First-principles data

Compound; Space group; Case; Theory; Remark; Result
α-Al₂O₃; -; zirconium-germanium pair (Zr_{Al}–Ge_{Al}), charge +1, spin 1/2, about C3 symmetry, nucleus: Zr with 6 O at 2.04 to 2.08 Å, part of the defect, 2.74 Å from the atom with the most spin; DD-PBE0 on HSE06 geometries; "this charge is never the stable one; the isotropic part lacks core polarization"; axial hyperfine parameter b of ⁹¹Zr (defined by A∥ = a + 2b) -1.66 MHz
the transition state of the gas-phase ligand exchange Rh(EtCp)(cod) + AlH3 → RhH(cod) + AlH2(EtCp); -; "singlet path, step 1 of 2; cod: 1,5-cyclooctadiene"; ωB97X-D3(BJ); -; "Al–C separation for the bond created by the reaction 2.30 angstrom; Mayer bond index of the Al-C bond that the reaction creates 0.47"
amorphous InGaZnO₄ surface with 6.9 OH groups per nm²; -; band of the bend of OH bonded to Ga and In (one mode per cell) at the reacting site after the step O-H* + O-HfCl3* → (O)2HfCl2* + HCl (earlier: HfCl4 binds at O-H and loses Cl as HCl), cell covering 1.2 square nanometres; rev-vdW-DF2; "such values missed their lab check in r2SCAN+rVV10; one small patch, and a learned potential made the glass; the product may have lower forms"; harmonic vibrational frequency 804 1/cm
V2N; P-31m; Cr migration by the interstitial mechanism; r2SCAN meta-GGA; not checked against measurements; "activation energy for migration within the (001) plane 1.21 eV; activation energy for migration in three dimensions 1.45 eV; solution energy at the highest saddle point, relative to bulk Cr 6.01 eV"
near-interface H_i at the GaN(0001)/HfO₂ interface; -; HfO₂/GaN(0001̄) (N face) interface 2, 0.1 Å into the GaN, 1 N bonded at q = +1, 2 Hf bonded at q = -1; HSE06 hybrid DFT; "one site in one model; a metastable level; the H stays a proton, with its electrons on the stack's own atoms; this method missed its lab check; includes rebonding"; "Franck–Condon (vertical) charge transition level, -1 → 0, above the GaN valence band edge -0.14 eV; reorganization energy in the final charge state, q = -1 → 0 2.14 eV; ΔQ (0/-1) 8.0 amu^½ Å"
(0001)-oriented wurtzite Al₀.₆₇Sc₀.₃₃N between short-circuited titanium-terminated TiN(111) electrodes; -; 8 cation planes thick, ordered alloy with zigzag chains of the rarer cation, rock-salt TiN strained to fit the film, abrupt single-domain model, with Hf in place of all the outermost cations at its top interface, at the top electrode; PBEsol with a finer k-mesh on r2SCAN+rVV10 geometries; "the same calculation in r2SCAN+rVV10 missed its lab check; the electrode is strained by up to 5.6%; includes any change in the interface's bonding"; switching-induced shift of the electron injection barrier (P away from minus toward the electrode) -0.13 eV
Ge (Fd-3m) with Cd on 1.56% of the Ge sites (6.8×10²⁰ cm⁻³); -; periodic array of neutral dopants, at the undoped r2SCAN lattice, no spin-orbit coupling, conduction band edge taken at L; TASK on r2SCAN geometries; not checked against measurements; number of mobile holes per impurity atom 2
MoHCp2 adsorbed on Si-terminated Mo5Si3(110); -; -; rev-vdW-DF2; -; "r(C–H) within the adsorbate 1.19 angstrom; r(Mo–H) within the adsorbate 1.70 angstrom"
amorphous phase of In-Ga-Zn-O with 2:3:1 cation stoichiometry; -; O atom (neighbours Ga at 1.82 Å (which has 4 O), Zn at 1.94 Å (4 O), In at 2.13 Å (5 O)), quenched structure 5, no defects, broadening of 1 eV, energy axis shifted so the ZnO peak matches experiment; LAK with a full core hole on r2SCAN geometries; "not checked against measurements; a learned potential made the glass"; "peak absorption cross section at the oxygen K edge (1st peak out of 3) 0.96 Mb; O K-edge absorption cross section at the 2nd of 3 peaks 0.89 Mb; oxygen K-edge X-ray absorption cross section at peak 3 of 3 0.55 Mb"
[Ti(C₂H₆O₇P₂)(H₂O)₄]⁺ in aqueous solution; -; "octahedral, doublet, ligand bound by 2 phosphoryl O, protonated at alcohol O and phosphoryl O ×2; ligand, in any protonation state: 1-hydroxyethane-1,1-diphosphonate"; ωB97M-V/SMD//B3LYP-D4 with no outer waters; -; "energy of the highest occupied molecular orbital -8.886 eV; E(LUMO) (may correspond to a diffuse state) 0.368 eV; continuum solvation energy -496.3 kJ mol⁻¹; dipole moment relative to the centre of mass 27.59 D"
homogeneous gas-phase silylation step YCl₃ + SiHCl₃ → Y(SiCl₃)Cl₂ + HCl; -; -; collision-limit rate theory on CCSD(T)//ωB97X-D3(BJ); "not checked against measurements; no saddle was found, and the real rate may be far lower; a species has a lower isomer; an atom bridges the metal and another atom in the product"; "common logarithm of an upper bound on the second-order rate coefficient in cm³ molecule⁻¹ s⁻¹ at 100 °C in the infinite-pressure limit -30.6; common logarithm of an upper bound on the second-order rate coefficient in cm³ molecule⁻¹ s⁻¹ at 200 °C in the infinite-pressure limit -26.3; common logarithm of an upper bound on the second-order rate coefficient in cm³ molecule⁻¹ s⁻¹ at 300 °C in the infinite-pressure limit -23.4; common logarithm of an upper bound on the second-order rate coefficient in cm³ molecule⁻¹ s⁻¹ at 400 °C in the infinite-pressure limit -21.4"
tetragonal SrTiO3; I4/mcm; Mn on Ti's site, net spin 4 μB at charge -1 and 5 μB at charge -2; r2SCAN meta-GGA; "one charge would lose its carrier to a band; depends on the cell's size; may include a distortion of the host itself; from an extrapolated curve; such values missed their lab check"; "reorganization energy in charge state -2, from the optimized geometry of charge state -1 1.01 eV; Huang–Rhys factor S for relaxation in charge state -2 from the geometry of charge state -1 46"
(0001)-oriented wurtzite AlN between short-circuited nickel-terminated NiSi₂(001) electrodes; -; 8 cation planes thick, fluorite-type NiSi2 strained to fit the film, abrupt single-domain model, polarized from bottom to top, with one N vacancy in the outermost layer at the top interface, one per 75 Å², neutral cell, planes counted from the interface that the polarization points away from; r2SCAN+rVV10; "not checked against measurements; an electrode reconstructed"; "out-of-plane polar displacement of cations relative to anions in cation layer 7 0.57 angstrom; out-of-plane polar displacement of cations relative to anions in cation layer 8 0.68 angstrom"
amorphous Si₄₀O₄₀N₁₈C₁₀H₁₄ cell representing SiOCN with 11 at.% H; -; reaction Si-O + CH3OH → Si-OCH3 + H-O of one molecule with one Si-O bond, site selected as typical, Si–O distance 1.62 Å, first shell of 2 O and 2 N for the attacked Si and 2 Si for the leaving O, Si–O–Si = 130°; transition-state theory on r2SCAN+rVV10; "not checked against measurements; the glass is a bond-switching model; may be several orders of magnitude too high; no tunnelling or back reaction"; "log10 rate coefficient (s⁻¹, molecule already at the bond, 25 °C) -31.3; log10 of the reaction rate per bond in s⁻¹ at 25 °C, in equilibrium with the gas at 1 bar -38.4"
Nb ad-cluster of 6 atoms on Ti(0001); -; most stable structure located, not reacted with the substrate; r2SCAN+rVV10; "this method missed its lab check; the slab's magnetism may be an artefact"; "E_b = [n E_adatom/slab − E_cluster/slab − (n − 1) E_slab]/n 0.75 eV; reaction energy for cluster(N) → cluster(N−1) + isolated adatom, all adsorbed 1.05 eV; energy per metal atom referenced to the bulk phase of the metal 0.82 eV; per-atom atomisation energy of the adsorbed cluster into gas-phase atoms, leaving the clean slab 5.94 eV; ΔE of fission into supported clusters of size 4 and 2 1.05 eV; ΔE of fission into supported clusters of size 3 and 3 1.01 eV"
w-AlN; -; sulfur-germanium pair (S_{N}–Ge_{Al}), charge +1, spin 1/2, about Cs symmetry, nucleus: Ge with 3 N at 1.90 to 1.91 Å and 1 S at 2.34 Å, part of the defect and with the most spin; HSE06 hybrid DFT; "this charge is never the stable one; the isotropic part lacks core polarization"; "isotropic ⁷³Ge hyperfine constant -310 MHz; uniaxial part (A∥ − A_iso)/2 of the Ge-73 hyperfine tensor -17.5 MHz"
gaseous AlMe2(OMe); -; name: methoxodimethylaluminium; binary-encounter-Bethe (BEB) theory on Hartree-Fock orbitals with an ωB97M-V threshold; this method missed its lab check; total electron-impact ionization cross section at the peak 13.1 Å²
4H-SiC; P6₃mc; nitrogen-chlorine pair (Nᵢ–Cl_{C}), 4H polytype, charge -1, spin 1/2, on the hexagonal site of C, about Cs symmetry, nucleus: C with 4 Si at 1.85 to 1.89 Å, 4.27 Å from the atom with the most spin, mean of 2 alike; DD-PBE0 on HSE06 geometries; -; "isotropic HFCC for ¹³C 14.6 MHz; axial component b of the carbon-13 hyperfine tensor (A∥ = a + 2b) 0.81 MHz; net spin within the atom's Voronoi cell 0.010 electrons"
one HF molecule on free-standing graphene with a trivacancy; -; -; rev-vdW-DF2 on r2SCAN+rVV10 geometries; "r2SCAN+rVV10 missed its lab check on the few such cases measured; the molecule can also react with the sheet"; adsorption energy E_ads in the physisorbed state (negative when bound) -0.202 eV
gas-phase reaction HfCp2Cl2 + Si(OSiH3)3 → HfCp2Cl + SiCl(OSiH3)3; -; "second reactant: a molecular model of an E′ centre, which is a threefold Si with an unpaired electron; surface modeled: silica"; transition-state theory with Eckart tunneling on ωB97M-V//ωB97X-D3(BJ); "not checked against measurements; strong spin-orbit coupling is left out"; "base-10 logarithm of the high-pressure-limit probability of reaction per collision at 100 °C -9.2; base-10 logarithm of the high-pressure-limit probability of reaction per collision at 200 °C -8.9; base-10 logarithm of the high-pressure-limit probability of reaction per collision at 300 °C -8.6; base-10 logarithm of the high-pressure-limit probability of reaction per collision at 400 °C -8.4"
diamond cubic Si; -; chromium-gold pair (Crᵢ–Au_{Si}), spin state with total moment 2 μB for defect charge +1 and 3 μB for defect charge 0; HSE06 hybrid DFT; may be a broken-symmetry spin state; "ΔQ (+1/0) 0.92 amu^½ Å; largest atomic displacement between the +1 and 0 charge states 0.05 angstrom"
amorphous phase of In-Ga-Zn-O with 3:2:1 cation stoichiometry; -; "O atom (bonded to 2 In and 2 Ga; 2.59 Å from the defect) at an O vacancy holding one H (charge +1; as H on metal; the missing O was bonded to 2 In, 1 Ga and 1 Zn; nearest metals Ga at 1.8 Å, Zn at 2.1 Å, In at 2.2 Å, In at 2.5 Å and In at 3.4 Å)"; LAK on r2SCAN geometries; "such values missed their lab check; a learned potential made the glass"; ¹⁷O quadrupole coupling constant (C_Q) -1.90 MHz
WC; P6̄m2; palladium diffusion via vacancies, occupying the C lattice site, associated with a missing C atom; r2SCAN meta-GGA; -; "Bader charge on Pd at the saddle point -0.55 e; Pd magnetic moment at the saddle point 0 μB; relaxation volume at the saddle point 14.9 Å^3; shortest Pd–C separation in the transition-state geometry 2.10 angstrom; shortest Pd–W separation in the transition-state geometry 2.26 angstrom"
non-crystalline In-Ga oxide of metal composition In:Ga = 1:2; -; "In atom (bonded to 6 O; 3.97 Å from the defect) at an O vacancy holding two H (charge +2; as one H on metal and a hydroxyl; the missing O was bonded to 3 Ga; nearest metals Ga at 1.8 Å, Ga at 2.3 Å, Ga at 2.7 Å, Ga at 3.0 Å and Ga at 3.0 Å)"; r2SCAN meta-GGA; "not checked against measurements; a learned potential made the glass; without the cell's charged background, about 0.2 eV higher per unit of positive charge; with the core hole its sign may differ"; "In 1s XPS binding energy shift (initial-state approximation) referenced to the mean of all In sites in the defect-free film -0.46 eV; initial-state ΔBE(In 1s) vs. the same atom without the defect 0.08 eV"